{"compound": "MnAs", "space_group": "No. 194", "method": "DFT (r2SCAN)", "net magnetic moment μ [μB/atom]": 1.5, "lab value": "saturation moment per atom = 1.7 μB (NiAs type)"}
{"compound": "VS2", "system": "two-dimensional structure, bilayer, 180° twist, S above a hollow site", "method": "DFT-LDA", "net magnetic moment μ [μB/atom]": 0.0}